Q: What does r2SCAN+SOC give for the neutral B interstitial in C1 In1 Zr2 (R-3m) (pure-element reservoirs, 52-atom supercell)?
A: The ΔEf is 1.29 eV.

Q: What does BEEF-vdW give for a neutral Pt-on-Cu antisite in Cu2 Nb1 Pt5 (C2/m) (pure-element reservoirs, 32-atom supercell) (remark: doubtful: it includes the strain energy of another functional's geometry)?
A: The ΔEf is 0.69 eV.

Q: What does GGA-PBEsol give for the neutral La self-interstitial in Ge2 La3 Pt4 Si2 (Immm) (pure-element reservoirs, 33-atom supercell)?
A: The ΔEf is 2.87 eV.

Task: estimate the GGA-PBEsol result for a neutral Pd-on-Mg antisite in MgHfPd2 (P63/mmc) (32-atom cell, from the pure elements).
Answer: ΔEf 0.13 eV